Calculated properties

| Compound | Symmetry | System | Theory | Remark | Result |
|---|---|---|---|---|---|
| monoclinic zirconium oxide | - | F on the O site adjacent to Ti on the Zr site, charge -1, spin 1, on the O site with 3 Zr at a mean 2.09 Å, about C1 symmetry, nucleus: Zr with 7 O at 2.09 to 2.27 Å, 3.28 Å from the atom with the most spin | DD-PBE0 on HSE06 geometries | - | net spin on the atom (in its Voronoi cell) 0.036 electrons |
| monoclinic hafnium dioxide | P2<sub>1</sub>/c | Sr on the Hf site adjacent to a vacancy on the O sublattice, 3-fold Hf-coordinated O site, mean distance 2.08 Å, total magnetic moment 1 μB for q = +1 and 0 μB for q = 0 | DD-r²SCAN | one charge is never the lowest (negative U); the host also self-traps holes; from an extrapolated curve; such barriers missed their lab check, and real ones can be far lower | classical capture barrier from the configuration-coordinate curves (hole capture at charge 0) 0.01 eV; Marcus capture barrier (hole capture at charge 0) 0.02 eV |
| rhenium (Re) | P6<sub>3</sub>/mmc | free-standing 1.05 nm diameter [10-10] nanowire, periodic cell containing 28 atoms | r2SCAN | - | share of the bulk's bonds lost in the ideal cut (bonds of up to 3.29 Å) 25 %; share of undercoordinated atoms in the ideal cut 71 % |
| 4H-carborundum | P6<sub>3</sub>mc | Ge on the Si site adjacent to O on the C site, 4H polytype, charge +1, spin 1/2, on the hexagonal site of C and the quasi-cubic site of Si, about Cs symmetry, nucleus: C with 3 Si at 1.86 to 1.87 Å and 1 Ge at 1.93 Å, 1.93 Å from the atom with the most spin | r²SCAN on HSE06 geometries | - | net spin on the atom (in its Voronoi cell) 0.057 electrons |
| amorphous SiO2 with 4.1 OH per nm² | - | C atom (in C6H16NSi; bonded to H, N and 2 C; one of 2 alike) of reacted SiH3(NiPr2) (split into C6H16NSi (on O) and H (on Si)), coverage 0.69 per nm² | HSE06 ΔSCF on r²SCAN+rVV10 geometries | not checked against measurements; one small patch, and a learned potential made the glass; the surface is metastable, as it has a lower form; other products may be lower | core-level C 1s binding-energy shift (relative to C bonded to H, N and 2 C in gaseous SiH3(NiPr2)) 0.20 eV |
| C on O's site with added H near the interface of amorphous SiO<sub>2</sub> on amorphous InGaZnO<sub>4</sub> (model 2) | - | 3.4 Å from interface 2 on the amorphous InGaZnO<sub>4</sub> side | r2SCAN | one site in one model; one charge is only metastable; the glass itself may hold the carrier; the passivant doesn't stay bonded at the defect; includes a wider rearrangement of the stack; an unsure charge correction; its depth differs with its charge; the same calculation in HSE06 missed its lab check | transition level above valence band of amorphous InGaZnO4 (+7/+5) 1.75 eV; transition level above valence band of amorphous InGaZnO4 (+5/+3) 1.86 eV |
| aqueous-phase Si-N cleavage by HF + HCl in Si(OH)F<sub>2</sub>-NHSiH<sub>3</sub> (SiN cluster model) | - | reactants plus 3 explicit H2O, preformed etchant complex conc. 1 M, associative mechanism | DLPNO-CCSD(T)/CBS//B3LYP-D4 plus ωB97M-V/SMD solvation | this method missed its lab check; no saddle was found, so a constrained structure stands in for it | Gibbs energy of the second transition state relative to the separated reactants (Si-N breaks, 25 °C) -14.9 kJ/mol |
| a-InGaZnO (In:Ga:Zn = 1:3:2) | - | In atom (bonded to 6 O; 2.72 Å from the defect) at an O vacancy (charge +2; the missing O was bonded to 1 In, 2 Ga and 1 Zn; nearest metals In at 2.0 Å, Ga at 2.3 Å, Zn at 2.4 Å, Ga at 2.4 Å and In at 2.7 Å) | HSE06 on r²SCAN geometries | such values missed their lab check, which had only other elements; a learned potential made the glass; includes a lasting rearrangement of the glass | quadrupole coupling C_Q of ¹¹⁵In 307 MHz |
| flat-constrained layered hexagonal Zn<sub>0.67</sub>Mg<sub>0.33</sub>O with 4.17% S substitution on the anion sublattice | - | σ = 0, single SQS configuration, Zn<sub>32</sub>Mg<sub>16</sub>O<sub>46</sub>S<sub>2</sub> | r2SCAN | not checked against measurements | lattice constant a 3.462 Å; lattice constant c 4.439 Å |
| magnesia (MgO) | - | Sc on the Mg site, charge 0, spin 1/2, about D4h symmetry, nucleus: Sc with 6 O at 2.14 to 2.21 Å, part of the defect and with the most spin | HSE06 | transition-metal guests' couplings missed their lab check; the orbital term is left out, and may be large | principal ⁴⁵Sc hyperfine value (smallest in size) -90.6 MHz; principal ⁴⁵Sc hyperfine value (middle in size) -90.6 MHz; principal ⁴⁵Sc hyperfine value (largest in size) -215 MHz; core-polarization part of the isotropic ⁴⁵Sc hyperfine coupling -151 MHz |
| hexagonal lanthanum(III) oxide | - | Zn on the La site, charge +2, spin 3/2, about C3v symmetry, nucleus: Zn with 4 O at 2.00 to 2.06 Å, part of the defect, 3.36 Å from the atom with the most spin | HSE06 | a lower, rearranged state exists; the ground state is unsure; the isotropic part lacks core polarization | principal ⁶⁷Zn hyperfine value (smallest in size) -2.05 MHz; principal ⁶⁷Zn hyperfine value (middle in size) -2.17 MHz; principal ⁶⁷Zn hyperfine value (largest in size) -2.17 MHz |
| diffusion of the pair of substitutional Si and a vacancy on Al sites along the (211) twin boundary in θ-CuAl2 | - | - | r2SCAN | not checked against measurements | segregation energy from the same defect in bulk CuAl2 (negative if bound) -0.61 eV |
| reaction RhCp(CO)2* → Rh(cyclo[CCHCHCHCH])(CO)2* + H* on Rh(211) precovered with 7.9 O per nm² | - | slab cell with a surface area of 1.78 nm² | harmonic transition-state theory on optB88-vdW//rev-vdW-DF2 | the same calculation in rev-vdW-DF2 missed its lab check on clean surfaces' barriers; the layer rearranges into a higher form than its reference, and a lower one may exist; an adsorbate's ring lies on the surface, and has nearly left its metal; may be too fast, as any rise to the separated fragments isn't counted | log10 of the forward rate constant in s⁻¹ (200 °C) 5.8; log10 of the forward rate constant in s⁻¹ (300 °C) 7.1; log10 of the forward rate constant in s⁻¹ (400 °C) 8.0 |
| ordered Hf<sub>0.5</sub>Zr<sub>0.5</sub>O<sub>2</sub> | Pc | Sr on the Hf site adjacent to H at an interstitial site, polar orthorhombic phase, Hf and Zr in alternate (001) planes, charge 0, spin 1/2, about C1 symmetry, nucleus: Zr with 7 O at 2.02 to 2.29 Å, 4.02 Å from the atom with the most spin | HSE06 | this charge is never the stable one; the isotropic part is numerically unsure by about 3 MHz; the isotropic part lacks core polarization | principal ⁹¹Zr hyperfine value (smallest in size) -11.1 MHz; principal ⁹¹Zr hyperfine value (middle in size) -11.3 MHz; principal ⁹¹Zr hyperfine value (largest in size) -26.7 MHz |
| Nb<sub>2</sub>O<sub>5</sub> with an amorphous structure | - | reaction Nb-O + HCl → Nb-Cl + H-O of one molecule with one Nb-O bond, representative scissile bond of 1.9 Å, attacked Nb center 6-fold coordinated by O, departing O 3-fold by Nb, angled 106° and 131° from that bond | r²SCAN on r²SCAN+rVV10 geometries | the same calculation in r2SCAN+rVV10 missed its lab check on reaction energies; a learned potential made the glass; other bonds change too; the search is unsure in glasses with a metal; the molecule falls apart with no barrier; the attacked bond doesn't fully break; includes a lasting rearrangement of the glass | reaction energy (from the free gas and the empty glass, negative if favourable) 0.59 eV |
| gallium zinc oxide (amorphous, 1 Ga per 2 Zn) | - | Ga atom (bonded to 4 O; 2.45 Å from the defect) at an O vacancy holding two H (charge +2; as one H on metal and a hydroxyl; the missing O was bonded to 4 Zn; nearest metals Zn at 1.8 Å, Zn at 1.9 Å, Zn at 2.1 Å, Zn at 2.4 Å and Zn at 3.4 Å) | r2SCAN | such values missed their lab check; a learned potential made the glass | quadrupole coupling C_Q of ⁷¹Ga 23.6 MHz; field-gradient asymmetry η 0.40 |
| ordered Mg<sub>0.25</sub>Zn<sub>0.75</sub>Se | P-43m | Co on the Zn site, ordered alloy | DD-RSH-CAM | - | distance from the Co atom to its nearest neighbour, Se (charge 0) 2.50 Å; displacement of the Co atom from the lattice site (charge 0) 0.00 Å |
| reaction Al(CH3CH(CH2)CH3)Cl* → Al(CH3CH(CH2)CH3)* + Cl* on Al/Cu-terminated η2-CuAl(001) (axes b < c < a) | - | - | optB88-vdW//rev-vdW-DF2 | the same calculation in rev-vdW-DF2 missed its lab check | activation barrier from the adsorbed reactant 0.44 eV |
| monoclinic (P21/c) HfO2 with Al on 3.12% of the cation sites and H on 1.56% of the anion sites | - | stress-free, one quasi-random Hf31AlO63H cell | r²SCAN+rVV10 | not checked against measurements | energy relative to the polar Pca21 phase -38.0 meV per formula unit |
| Mo(NH<sub>3</sub>)I<sub>3</sub>* dissociation to MoI<sub>3</sub>* + NH<sub>3</sub>* on β-Mo<sub>2</sub>N(001) (Mo/N termination) | - | - | harmonic transition-state theory on optB88-vdW//rev-vdW-DF2 | the same calculation in rev-vdW-DF2 missed its lab check on barriers; the program warned about an electronic state; no saddle, as the path falls straight to the products; further bonds break past the saddle | log10 of the backward rate constant in s⁻¹ (300 °C, per site at unit coverages) 7.3 |
| PH<sub>3</sub> on TiN(111) covered by a full layer of F at the positions the next N atoms would take | - | adsorbed as the whole molecule, 1.08 per square nanometre | r²SCAN+rVV10 | an idealized termination | shortest nonbonded distance from adsorbate P to surface F 3.08 Å; largest change in P-H bond length on adsorption 0.001 Å |
| short-circuited Pt(111)/Hf<sub>0.5</sub>Zr<sub>0.5</sub>O<sub>2</sub>(111)/Pt(111) capacitor with the film in the ferroelectric Pca2_1 phase | - | 6 cation planes thick, ordered alloy, fcc Pt strained to fit the film, abrupt single-domain model, polarization counted from cubic fluorite, with Al in place of all the outermost cations and 1/2 O removed for each outermost cation at its top interface, polarized away from the top interface, at the interface that the polarization points away from | r²SCAN+rVV10 | not checked against measurements; an electrode reconstructed; the film reconstructed here | areal density of contacts from the film's O to the electrode's Pt 8.8 per nm²; shortest length of contacts from the film's O to the electrode's Pt 2.04 Å; mean length of contacts from the film's O to the electrode's Pt 2.18 Å; areal density of contacts from the film's Al to the electrode's Pt 8.8 per nm²; shortest length of contacts from the film's Al to the electrode's Pt 2.43 Å; mean length of contacts from the film's Al to the electrode's Pt 2.84 Å |
| Ti-substituted Zn<sub>0.67</sub>Mg<sub>0.33</sub>O in the zinc blende structure, 4.17% of cation sites, charge-balanced by empty cation sites (4.17% of cation sites) | - | σ = 0, single SQS configuration, Zn<sub>28</sub>Mg<sub>16</sub>Ti<sub>2</sub>O<sub>48</sub> | LDA | not checked against measurements | energy relative to the wurtzite phase 48.6 meV per formula unit |
| osmium monosilicide (OsSi) | Pm-3m | free-standing 2.97 nm thick (111) film, 35 atomic planes, both outermost planes Si, [10-1] transport at 300 K | r2SCAN | not checked against measurements | ballistic conductance per width (Fermi level shifted by -0.2 eV) 13.8 G₀/nm; ballistic conductance per width (Fermi level shifted by -0.1 eV) 13.5 G₀/nm; ballistic conductance per width (Fermi level shifted by +0.1 eV) 14.7 G₀/nm; ballistic conductance per width (Fermi level shifted by +0.2 eV) 13.1 G₀/nm |
| ordered In<sub>0.5</sub>Al<sub>0.5</sub>P | P-4m2 | Zr on the In site | r²SCAN with HSE06 band edges | a further charge may be stable; this method missed its lab check | highest stable charge 1 e; lowest stable charge 0.00 e |
| amorphous Ta<sub>2</sub>O<sub>5</sub> with a surface OH density of 4.7 nm⁻² | - | surface O atom (bonded to Ta, and to Ti of the adsorbate; 1.0 Å below the adsorbate-free surface's top heavy atom) beside the adsorbed product of the step O-H* + O-Ti(NMe2)3* → (O)2Ti(NMe2)2* + HNMe2 (earlier: Ti(NMe2)4 binds at O-H and loses NMe2 as HNMe2), at a coverage of 0.79/nm² | r²SCAN+rVV10 | one small patch, and a learned potential made the glass; the surface is metastable, as it has a lower form; the product may have lower forms | bond length O-Ta 1.91 Å; bond length O-Ti (to the adsorbate) 1.84 Å |
| amorphous In-Zn oxide (In:Zn = 5:1) | - | hydroxyl's O at interstitial H (charge +1) | r²SCAN with a full core hole | such values missed their lab check; a learned potential made the glass; some sites include a lasting rearrangement of the glass | shift of the centroid of the O K-edge absorption (relative to the same atom without the defect, mean over 28 sites) 1.03 eV; shift of the centroid of the O K-edge absorption (relative to the same atom without the defect, lowest of 28 sites) 0.57 eV; shift of the centroid of the O K-edge absorption (relative to the same atom without the defect, highest of 28 sites) 1.42 eV; scatter (1σ) of the shift of the centroid of the O K-edge absorption (over 28 sites) 0.22 eV; shift of the centroid of the O K-edge absorption (relative to the same atom without the defect, mean over the 6 sites where it's bonded to 2 In and 1 Zn) 0.93 eV; shift of the centroid of the O K-edge absorption (relative to the same atom without the defect, mean over the 17 sites where it's bonded to 3 In) 1.05 eV |
| reaction Ir(MeCp)(cod)* → Ir(cyclo[C(CH2)CHCHCHCH])(cod)* + H* on Ir(211) precovered with 5.5 H per nm² | - | 1.82 nm² cell, cod: 1,5-cyclooctadiene | optB88-vdW//rev-vdW-DF2 | the same calculation in rev-vdW-DF2 missed its lab check on clean surfaces' barriers; the barrier may be far too high, as the path may not begin at the reactant's lowest pose; any barrier to entering the layer is left out | energy of the transition state relative to the gas-phase reactant -2.04 eV |
| a-InGaZnO (In:Ga:Zn = 3:2:1) | - | O atom (bonded to 1 In, 1 Ga and 1 Zn; 3.03 Å from the defect) at interstitial H (charge -1; as H on metal; nearest metals Ga at 1.7 Å, Ga at 1.9 Å, Ga at 2.8 Å, Ga at 2.9 Å and In at 3.3 Å) | r2SCAN | such values missed their lab check; a learned potential made the glass; usually not the lowest form at this charge | quadrupole coupling C_Q of ¹⁷O 5.39 MHz; field-gradient asymmetry η 0.72 |
| O vacancy in the vicinity of the a-SiO<sub>2</sub>/a-Y<sub>2</sub>O<sub>3</sub> interface | - | a-SiO<sub>2</sub> side, 5.6 Å from interface 1, site with 2 Si nearest neighbors | HSE06 | one site in one model | net spin moment (charge state +2) 0.00 μB; shortest distance across the vacancy, Si-Si (charge state +2) 3.20 Å |
| Ni(CH<sub>2</sub>CHCH<sub>2</sub>)<sub>2</sub>* dissociation to Ni(CH<sub>2</sub>CHCH<sub>2</sub>)(CH<sub>2</sub>CHCH)* and H* on NiSi(010) with mixed Ni/Si termination (indexed with b < a < c) | - | - | rev-vdW-DF2 | this method puts whole depositions too far uphill | reaction energy (each species adsorbed separately) -0.02 eV |
| the gas-phase ligand exchange Ru(acac)2(CO)2 + Al(CH3)3 → Ru(acac)(CH3)(CO)2 + Al(acac)(CH3)2 | - | acac: acetylacetonate | ωB97X-D3(BJ) (ωB97X-V for some structures) | - | activation entropy at 298 K and 1 bar (from separated reactants, singlet path) -197.1 J/(mol K); zero-point contribution to the activation enthalpy (from separated reactants, singlet path) 0.9 kJ/mol |